Computed values

According to MS1, Ge substituting for Si in SrCu2SiS4 [I-42m] (1 in 4) (remark: doubtful: it includes the strain energy of another functional's geometry) has a substitution energy of 1.0 eV.

According to GGA-PBEsol, the (101) PdSe surface [#131] (12.7 Å film) has a surface energy of 0.5 J/m².

At the HSE level, Cr4NiGaS8 [#119] (remark: doubtful) shows a largest spin moment on one atom of 3.005 μB.

According to HSE, cadmium replacing tin (CdSn) (7-fold site) in Pt3Sn2 [#63] (1 in 12) has a substitution energy of 1.1 eV.

According to DFT-LDA, hafnium replacing titanium (HfTi) in 1T-TiSe2 [#164] (11.1% Hf) has a density of states within about 0.4 eV of the Fermi level of 0.358 states/eV per atom.

At the HISS level, a (010) surface slab of Fe2Zr3Si4 (about 8 Å thick (on the ordered crystal's own axes), with Cu for the outermost Fe) shows a calculated band gap of 0.0 eV.

According to r²SCAN, a neutral missing antimony atom (VSb) (site 1 of 3) in Sr2CaPd3Sb4 [#115] (30-atom cell, from the pure elements) has a formation energy of 1.0 eV.

According to r²SCAN, the neutral copper interstitial (Cu_i) in KTlCl2 [#123] (32-atom cell) has a calculated widest gap near the Fermi level of 1.693 eV and a calculated gap between filled and empty levels of 0.000 eV.